crystal; symmetry; case; method; remark; result
isolated Mg⁰–Os⁰ atom pair; -; lowest-energy state found, with respect to the isolated atoms; scalar-relativistic MP2; "not checked against measurements; lacks spin-orbit coupling, which matters here"; "two-body interaction energy at 1.6 Å separation 8.857 eV; two-body interaction energy at 1.8 Å separation 3.701 eV; two-body interaction energy at 2 Å separation 1.188 eV; two-body interaction energy at 2.2 Å separation -0.102 eV; two-body interaction energy at 2.4 Å separation -0.582 eV"
low-density amorphous InGaZnO4 (4.75 g/cm³); -; O atom (bonded to 2 Ga and 1 Zn at 1.86 to 1.95 Å), defect-free, melt-quenched sample 6; LAK on r2SCAN geometries; "such values missed their lab check; a learned potential made the glass"; NQCC C_Q for ¹⁷O 5.32 MHz
substitutional W at the Al site of the Σ5 (310)[001] symmetric tilt grain boundary in CsCl-type IrAl; -; one Al atom replaced by solute per 0.85 nm² of GB, 1.3 Å from the boundary plane; r2SCAN; not checked against measurements; E_seg vs. substitutional solute in bulk IrAl (E_seg < 0: segregation favored) -1.45 eV
a-Si:H (10% H, H12Si108 cell); -; one Ar atom, at one cell's bottleneck, in a ring of 12 Si atoms, centred 2.18 Å from the nearest atom of the undisturbed glass, closest contact Ar to Si 2.61 Å, at the transition state; r2SCAN+rVV10; a learned potential made the glass; "ω_harm of the guest (highest mode, fixed host) 310 1/cm; 2nd largest harmonic wavenumber of the guest species with the host immobilized 260 1/cm"
isolated neutral Fe–Fe diatomic system; -; lowest electronic state identified; scalar-relativistic r2SCAN; -; highest occupied one-electron energy level at an internuclear separation of 2 Å -4.32 eV
C; Fd-3m; Cl on C's site, charge 0, spin 3/2, about C2v symmetry, nucleus: Cl with 4 C at 1.72 to 2.05 Å, part of the defect, 2.05 Å from the atom with the most spin; HSE06; the ground state is unsure; "³⁵Cl quadrupole coupling constant -56.8 MHz; quadrupole asymmetry parameter 0.29; net unpaired spin inside the atomic Voronoi polyhedron 0.572 electrons; atomic s spin population ρs (PAW sphere) 0.115 electrons; integrated p spin density inside the atomic PAW sphere 0.250 electrons; d-projected spin magnetization within the atom's PAW sphere 0.176 electrons"
V_O defect in the interface region of a-HfO2 on a-InGa3Zn2O8; -; 1.0 Å into the amorphous HfO2 from interface 1, total charge 0, reaction: the O vacancy + H2 → 2 H on its cations; HSE06; "one path at one site in one model; the H2 is bound to the site; an end point may not be fully relaxed; the path dips below its end; the reactants have a lower arrangement; not checked against measurements"; energy of reaction (final minus initial state) -1.49 eV
V_O defect in the interface region of a-Al2O3 on a-InGaZnO4; -; 0.2 Å into the amorphous InGaZnO4 from interface 1, total charge 0, reaction: the O vacancy + H2 → 2 H on its cations; HISS; "one path at one site in one model; not checked against measurements"; "relative energy of the initial state (zero: separated neutral site and H2 gas molecule) 0.39 eV; energy of the final state with respect to the neutral site plus free H2 0.78 eV"
N diffusion toward the bulk at the Mo(111) surface; -; 1.9 × 10¹⁴ N atoms/cm², from the preferred adsorption site to the preferred site up to 2.15 Å below the surface; RPBE + harmonic transition-state theory on rescaled rev-vdW-DF2 geometries and vibrations; -; "log₁₀ rate constant (s⁻¹) at 200 °C -20.2; log₁₀ rate constant (s⁻¹) at 300 °C -14.4; log₁₀ rate constant (s⁻¹) at 400 °C -10.4"
the reaction SiCl2* → SiCl* + Cl* on Si-terminated C54-TiSi2(111) precovered with 17.6 Si per nm²; -; 1.36 nm² cell; r2SCAN+rVV10//rev-vdW-DF2; "the same calculation in rev-vdW-DF2 missed its lab check on clean surfaces' barriers; the layer has a lower arrangement that the search missed; the surface itself rearranges; the layer rearranges into a lower form than its reference; the search may have missed a lower arrangement of the layer"; "ETS relative to the gas-phase reactant -2.25 eV; coverage-induced shift of the transition-state energy from its clean-surface value, both relative to the gas phase -0.65 eV"
atomic I adsorbed on Sc/Si-terminated ScSi(010) (axes c < a < b); -; -; detailed balance with unit sticking on optB88-vdW//rev-vdW-DF2; "the same calculation in rev-vdW-DF2 missed its lab check on binding energies; the program warned about an electronic state"; "base-10 logarithm of the desorption rate constant in s⁻¹ at 200 °C -27.3; base-10 logarithm of the desorption rate constant in s⁻¹ at 300 °C -20.2; base-10 logarithm of the desorption rate constant in s⁻¹ at 400 °C -15.1"
OH-covered monoclinic HfO2(-111) (2.3 terminal OH nm⁻², 2.3 bridging OH nm⁻²); -; "band of the bend of OH bonded to two Hf (the higher in wavenumber of 2 such; 2 modes per cell) at the reacting site before the step O-H* + WF6 → O-WF5* + HF, 1.3 nm² surface cell"; PBEsol; such values missed their lab check in r2SCAN+rVV10; ω_harm (intensity-weighted mean) 1139 1/cm
Si3Ge (P-4m2) with B on 6.25% of the Ge sites (7.5×10²⁰ cm⁻³); -; ordered alloy, periodic array of neutral dopants, at the undoped r2SCAN lattice, no spin-orbit coupling; TASK on r2SCAN geometries; the same calculation in HSE06 missed its lab check; "plasma effective mass of holes (undoped host, rigid bands, same carrier density) 0.315 m0; rigid-band unscreened plasma energy of the pristine host at equal hole density 1.82 eV"
anatase-phase TiO2 with 2 Ga substituted for Ti and 1 O atom removed in a cell of 12 formula units; -; most stable of the configurations tested, unstressed C2/m structure, axes as in ideal anatase with a ≤ b, single-domain constant-strain values at 0 K; LDA; the same calculation in r2SCAN+rVV10 missed its lab check; "mean static dielectric constant ε0 29.3; a-axis static dielectric constant 31.4; zero-frequency dielectric constant for E ∥ b 35.6; static dielectric constant along c 21.0"
Ta; No. 229; F_i diffusion, path: the lowest for long-range travel; PBEsol; this method missed its lab check; "migration volume (positive if pressure raises the barrier) 1.5 Å³; minimum ∂Em/∂ε_biax over orientations, (110) plane, tensile strain positive -25 meV/%; strain derivative of the migration barrier for biaxial strain in the (110) plane (tensile positive), maximum over orientations -5 meV/%; (∂Em/∂ε)_min over orientations, uniaxial stress along [100], tension positive -14 meV/%; maximum strain derivative of the migration barrier over orientations, uniaxial stress along [100] (tensile strain positive) 13 meV/%"
surface reaction RuCl4* + Si* ⟶ RuCl3* + SiCl* on the Ru(0001) slab; -; -; harmonic transition-state theory on RPBE//rev-vdW-DF2; close to its periodic image, so may depend on the cell's size; "log10 of the forward rate constant in s⁻¹ at 200 °C, per site at unit coverages 3.7; log10 of the forward rate constant in s⁻¹ at 300 °C, per site at unit coverages 5.5; log10 of the forward rate constant in s⁻¹ at 400 °C, per site at unit coverages 6.7; log10 kb (s⁻¹ per site, unit coverages) at 300 °C 2.1"
non-crystalline In-Zn oxide of metal composition In:Zn = 1:5; -; "In atom (bonded to 6 O; 3.77 Å from the defect) at an O vacancy (charge 0; the missing O was bonded to 1 In and 3 Zn; nearest metals Zn at 1.7 Å, Zn at 1.8 Å, Zn at 2.1 Å, In at 2.2 Å and Zn at 2.9 Å)"; r2SCAN; "such values missed their lab check, which had only other elements; a learned potential made the glass; it may ionize in a larger cell; the sign means little, as η is near 1"; "¹¹⁵In quadrupolar coupling constant C_Q 201 MHz; η (EFG) 0.99"
As substituting for Si at the B20 CoSi(001)/O-terminated α-quartz SiO2(0001) coincidence interface; -; minimum-energy site, areal solute density 1/1.54 nm⁻², commensurate 8:7 surface cells, θ = 0°, ε(SiO2) = 2.9%, 1.8%; r2SCAN; "an idealized interface, with no sites tried inside the SiO2; the partner has distorted; the host has moments that may be an artifact; the interface was relaxed in a higher electronic state"; "minimum As-Co distance from the solute 2.33 Å; minimum As-Si distance from the solute 2.62 Å; minimum As-O distance from the solute 2.98 Å; Bader charge of the As solute -0.18 e; volume of the Voronoi polyhedron around the As solute 17.5 Å³"
HfB2; No. 191; Ru diffusion via vacancies, substitutional on the Hf site, paired with V_Hf; r2SCAN; "this method missed its lab check; may not be converged with the cell's size; a lower path may be missing"; extrinsic diffusion activation energy (fixed vacancy concentration) 4.81 eV
Al4 cluster adsorbed on monolayer WS2; -; no chemical reaction with the support; PBEsol; the same calculation in r2SCAN+rVV10 missed its lab check; energy of the heaped or upright form less the flat-lying form 0.66 eV
F⁻-induced scission of the Ge-H bond of GeH(GeH3)(OH)-H (a Ge model cluster) in water; -; microsolvated by 3 extra waters, 1 mol/L etchant, associative route; ωB97M-V/SMD//B3LYP-D4; "this method missed its lab check; no saddle was found, so a constrained structure stands in for it"; ΔE(TS2, Ge–H cleavage) relative to separated reactants 87.8 kJ/mol
SiO2 on the (0001) and (000-1) surfaces of 4H-SiC; -; "Si atom (bonded to 4 C at 1.70 to 1.90 Å; bonded to the added C; 4.0 Å into the 4H-SiC from the interface at the C face (000-1) of 4H-SiC) at interstitial C (charge -2; 5.9 Å into the 4H-SiC from the interface at the C face (000-1) of 4H-SiC) in a stack"; r2SCAN ΔSCF on HSE06 geometries; "atoms' shifts narrowly missed their lab check; one small model of the interface; includes a wider rearrangement of the stack; atoms move off their sites; the frozen core made Si's shifts 12% too large in test molecules"; Si 2p CLS vs. the same atom with the defect absent -1.98 eV
gas-phase dissociation SiH3(NsBu2)⁺ → SiH3 + NsBu2⁺ (rearranged); -; -; ωB97M-V//ωB97X-D3(BJ); not checked against measurements; 0 K dissociation energy 0.66 eV
amorphous-phase SrTiO3; -; reaction Ti-O + H2O → Ti-OH + H-O of one molecule with one Ti-O bond, at a single typical bond 1.87 Å long, where the attacked titanium has 4 Ti–O bonds and the leaving oxygen has 2 O–Ti and 2 O–Sr bonds, the reacting one at 89°, 91° and 136° to the others; r2SCAN on r2SCAN+rVV10 geometries; "the same calculation in r2SCAN+rVV10 missed its lab check on reaction energies; a learned potential made the glass; other bonds change too; the search is unsure in glasses with a metal"; ΔE_rxn (vs. free molecule + empty glass, negative = favourable) -0.11 eV
gas-phase reaction Zr(MeCp)(NMe2)3 → Zr(MeCp)(NMe2)2 + NMe2; -; -; PBE0-D3(BJ); not checked against measurements; "enthalpy of bond dissociation at 298 K 332.5 kJ/mol; entropy of reaction, ΔS_rxn (T = 298 K, P = 1 bar) 197 J/(mol K)"
clean Cu(111) surface; -; "H2O adsorbed on a full inhibitor layer of ethanol (bound by EtOH → C2H5O* + ½ H2; 4.7 per nm²), 1.48 nm² surface unit cell, gas-phase pressure of 10 Pa"; transition-state theory on optB88-vdW//r2SCAN+rVV10; "r2SCAN+rVV10 missed its lab check on layers' densities and losses; includes a rearrangement of the surface"; log10 of the fractional coverage of physisorbed or chemisorbed intact molecules in equilibrium with the gas at 250 °C, not counting reactions -8.2
the reaction SiF3N(CH3)2* → N(CH3)2* + SiF3* on Ni/Si-terminated NiSi(111); -; -; rev-vdW-DF2; this method missed its lab check; "activation barrier relative to the adsorbed reactant 0.17 eV; ETS relative to the gas-phase reactant -0.50 eV"
reaction CHNH* → CH* + NH* on Si-terminated IrSi(011) (axes b < a < c); -; -; harmonic transition-state theory on optB88-vdW//rev-vdW-DF2; the same calculation in rev-vdW-DF2 missed its lab check on barriers; "log10 k_fwd (s⁻¹) at 200 °C -4.7; log10 k_fwd (s⁻¹) at 300 °C -1.6; log10 k_fwd (s⁻¹) at 400 °C 0.6; log10 kb (s⁻¹ per site, unit coverages) at 300 °C 11.3"
a-InGaZnO (In:Ga:Zn = 10:1:1); -; "O atom (of a hydroxyl; neighbours In at 2.07 Å (which has 6 O), In at 2.26 Å (6 O); H at 0.984 Å; 0.98 Å from the defect) at interstitial H (charge +1; as a hydroxyl; nearest metals Ga at 2.4 Å, In at 2.6 Å, In at 2.9 Å, In at 3.1 Å and In at 3.3 Å), broadened by 1 eV, energy scale aligned to the experimental peak of ZnO"; r2SCAN with a full core hole; "such values missed their lab check; a learned potential made the glass; includes a lasting rearrangement of the glass"; "X-ray absorption onset E_onset at the O K edge (0.25 Mb criterion) 532.79 eV; center of gravity of the O K-edge absorption from 528 to 548 eV 539.35 eV; X-ray absorption peak energy Ep (O K edge, 1st of 2 peaks) 535.8 eV; E_peak (O K-edge XAS, 2nd of 2 peaks) 539.6 eV"
InGaZnO4 (R3m) with Zr on 11.1% of the Zn sites (1.4×10²¹ cm⁻³); -; crystal with Ga and Zn in separate layers, periodic array of neutral dopants, at the undoped r2SCAN lattice, no spin-orbit coupling; r2SCAN; not checked against measurements; Fermi level position above the CBM 1.823 eV
OsSi; No. 221; r²SCAN geometry; PBEsol; -; Fermi velocity averaged over the Fermi surface 12.1 ×10⁵ m/s
aqueous equilibrium [Ni(OH)3(H2O)3]⁻ ⇌ [Ni(OH)4(H2O)]²⁻ + H2O + H⁺; -; -; r2SCAN-D4/SMD//B3LYP-D4 with 12 explicit outer waters; "the same calculation in ωB97M-V/SMD missed its lab check; the method's mean absolute error on like measurements is 2.6 log units"; pK_a at 25 °C 13.1